DFT results

Y3CuSiS7 [P6_3, No. 173]
functional: r2SCAN
strongest infrared line: 261 cm-1
strongest infrared line's intensity: 1557 km/mol
total infrared intensity: 5640 km/mol
highest polar longitudinal frequency: 573 cm-1

IrNb3(PO4)6 [R3, No. 146]
functional: r2SCAN
strongest infrared line: 919 cm-1
strongest infrared line's intensity: 14773 km/mol
total infrared intensity: 53426 km/mol
highest polar longitudinal frequency: 1236 cm-1

SrBe2N2 [I4/mcm, No. 140]
functional: r2SCAN
strongest infrared line: 918 cm-1
strongest infrared line's intensity: 3162 km/mol
total infrared intensity: 5080 km/mol
highest polar longitudinal frequency: 1093 cm-1

Ba3NbO6 [P1]
functional: r2SCAN and HSE06
strongest infrared line: 446 cm-1
strongest infrared line's intensity: 1409 km/mol
total infrared intensity: 8694 km/mol
highest polar longitudinal frequency: 746 cm-1

V4SiTe4S4 [F-43m]
functional: r2SCAN and PBEsol+U
strongest infrared line: 361 cm-1
strongest infrared line's intensity: 428 km/mol
total infrared intensity: 703 km/mol
highest polar longitudinal frequency: 412 cm-1

Be2TeSe [I-42d, No. 122]
functional: r2SCAN
strongest infrared line: 472 cm-1
strongest infrared line's intensity: 1163 km/mol
total infrared intensity: 1732 km/mol
highest polar longitudinal frequency: 531 cm-1

alpha-Sr2CrO4 [I4/mmm]
functional: r2SCAN+U and HSE06
strongest infrared line: 230 cm-1
strongest infrared line's intensity: 2367 km/mol
total infrared intensity: 9608 km/mol
highest polar longitudinal frequency: 743 cm-1

Cs2CrO4 [Pnma, No. 62]
functional: r2SCAN
strongest infrared line: 910 cm-1
strongest infrared line's intensity: 774 km/mol
total infrared intensity: 2509 km/mol
highest polar longitudinal frequency: 961 cm-1

sillenite Bi25FeO40 [P23, No. 195]
functional: r2SCAN+U and HSE06
strongest infrared line: 219 cm-1
strongest infrared line's intensity: 12814 km/mol
total infrared intensity: 68794 km/mol
highest polar longitudinal frequency: 633 cm-1

KNaNdNbO5 [P4/nmm, No. 129]
functional: r2SCAN
strongest infrared line: 362 cm-1
strongest infrared line's intensity: 1752 km/mol
total infrared intensity: 5963 km/mol
highest polar longitudinal frequency: 850 cm-1

SnP2O7 [P-1, No. 2]
functional: r2SCAN
strongest infrared line: 984 cm-1
strongest infrared line's intensity: 1931 km/mol
total infrared intensity: 8225 km/mol
highest polar longitudinal frequency: 1284 cm-1

Al7Te10 [R32, No. 155]
functional: r2SCAN+rVV10 and r2SCAN
strongest infrared line: 258 cm-1
strongest infrared line's intensity: 971 km/mol
total infrared intensity: 4735 km/mol
highest polar longitudinal frequency: 378 cm-1

RbSc5Te8 [C2/m]
functional: r2SCAN+rVV10 and r2SCAN
strongest infrared line: 170 cm-1
strongest infrared line's intensity: 1703 km/mol
total infrared intensity: 6026 km/mol
highest polar longitudinal frequency: 274 cm-1

TlCuHfSe3 [Cmcm]
functional: r2SCAN
strongest infrared line: 94 cm-1
strongest infrared line's intensity: 695 km/mol
total infrared intensity: 1816 km/mol
highest polar longitudinal frequency: 220 cm-1

CrOCl [Pmmn]
functional: r2SCAN+U+rVV10 and HSE06
strongest infrared line: 524 cm-1
strongest infrared line's intensity: 798 km/mol
total infrared intensity: 1535 km/mol
highest polar longitudinal frequency: 699 cm-1

Tb2O2S [P-3m1, No. 164]
functional: r2SCAN
strongest infrared line: 375 cm-1
strongest infrared line's intensity: 1768 km/mol
total infrared intensity: 3617 km/mol
highest polar longitudinal frequency: 557 cm-1

ScGaO3 [P6_3/mmc, No. 194]
functional: r2SCAN
strongest infrared line: 347 cm-1
strongest infrared line's intensity: 2461 km/mol
total infrared intensity: 4396 km/mol
highest polar longitudinal frequency: 720 cm-1

BaMn2V2O8 [I4_1/acd, No. 142]
functional: r2SCAN+U and HSE06
strongest infrared line: 760 cm-1
strongest infrared line's intensity: 3453 km/mol
total infrared intensity: 10042 km/mol
highest polar longitudinal frequency: 894 cm-1

Lu(SeO3)F [P2_1/c, No. 14]
functional: r2SCAN
strongest infrared line: 746 cm-1
strongest infrared line's intensity: 598 km/mol
total infrared intensity: 3251 km/mol
highest polar longitudinal frequency: 872 cm-1

VC10N2H8F3 [I222, No. 23]
functional: r2SCAN+rVV10 and HSE06
strongest infrared line: 544 cm-1
strongest infrared line's intensity: 561 km/mol
total infrared intensity: 2898 km/mol
highest polar longitudinal frequency: 3179 cm-1

FeGeSbO6 [P42nm]
functional: r2SCAN+U and HSE06
strongest infrared line: 451 cm-1
strongest infrared line's intensity: 2722 km/mol
total infrared intensity: 8135 km/mol
highest polar longitudinal frequency: 784 cm-1

CaInVF6 [P312, No. 149]
functional: r2SCAN+U and HSE06
strongest infrared line: 475 cm-1
strongest infrared line's intensity: 958 km/mol
total infrared intensity: 2888 km/mol
highest polar longitudinal frequency: 563 cm-1

ZnMnTe2 [P-4m2]
functional: r2SCAN+rVV10 and PBEsol+U
strongest infrared line: 195 cm-1
strongest infrared line's intensity: 171 km/mol
total infrared intensity: 523 km/mol
highest polar longitudinal frequency: 220 cm-1

ZnAl2SeS3 [P1, No. 1]
functional: r2SCAN
strongest infrared line: 440 cm-1
strongest infrared line's intensity: 520 km/mol
total infrared intensity: 2758 km/mol
highest polar longitudinal frequency: 495 cm-1

C4H9NaO7 [P-1, No. 2]
functional: r2SCAN+rVV10 and r2SCAN
strongest infrared line: 3438 cm-1
strongest infrared line's intensity: 2079 km/mol
total infrared intensity: 14685 km/mol
highest polar longitudinal frequency: 3663 cm-1

AgMoTeO6 [P-31c, No. 163]
functional: r2SCAN and HSE06
strongest infrared line: 412 cm-1
strongest infrared line's intensity: 2810 km/mol
total infrared intensity: 6760 km/mol
highest polar longitudinal frequency: 680 cm-1

ZnH4C4O4 [C2, No. 5]
functional: r2SCAN
strongest infrared line: 1548 cm-1
strongest infrared line's intensity: 1694 km/mol
total infrared intensity: 4310 km/mol
highest polar longitudinal frequency: 3106 cm-1

Ca2Al2SiO7 [P2_1, No. 4]
functional: r2SCAN
strongest infrared line: 818 cm-1
strongest infrared line's intensity: 597 km/mol
total infrared intensity: 7501 km/mol
highest polar longitudinal frequency: 1061 cm-1

Na4IrO4 [I4/m, No. 87]
functional: r2SCAN and HSE06
strongest infrared line: 580 cm-1
strongest infrared line's intensity: 2266 km/mol
total infrared intensity: 3806 km/mol
highest polar longitudinal frequency: 697 cm-1

spinel Zr3N4
functional: r2SCAN
strongest infrared line: 469 cm-1
strongest infrared line's intensity: 7136 km/mol
total infrared intensity: 19042 km/mol
highest polar longitudinal frequency: 710 cm-1

CaMg2CrN4 [Pmn21]
functional: r2SCAN
strongest infrared line: 754 cm-1
strongest infrared line's intensity: 2419 km/mol
total infrared intensity: 8956 km/mol
highest polar longitudinal frequency: 907 cm-1

AgTaO2F2 [P2_1/m, No. 11]
functional: r2SCAN
strongest infrared line: 555 cm-1
strongest infrared line's intensity: 1550 km/mol
total infrared intensity: 4186 km/mol
highest polar longitudinal frequency: 918 cm-1